formula, case, theory, remark, stable charge state at the Ge VBM [e], stable charge state with the Fermi level at the conduction band minimum of Ge [e]
V_Si near the pseudomorphic Ge/Si(001) interface, "0.7 Å into the Si from interface 1, at a site bonded to 2 Ge + 2 Si", HSE06, one site in one model; shallow levels aren't counted; a nearby site is lower; a lower state of another sort isn't counted, -1, -2
single Ge vacancy in the near-interface region of HfO2 on (001)-oriented Ge, "at a depth of 1.8 Å in the Ge from interface 1, between its upper (001) surface and HfO2, site bound to 4 Ge", HSE06, one site in one model; shallow levels aren't counted; the defect moves or rebonds away from this site; includes a wider rearrangement of the stack, 3, 2
Al_Ge at a Ge dangling bond with two Ge and one O back-bonds near the Ge(001)/GeO2 interface, "d_int = 0.8 Å (in Ge, from interface #1)", HISS, one site in one model; shallow levels aren't counted; the defect moves or rebonds away from this site, -1, -2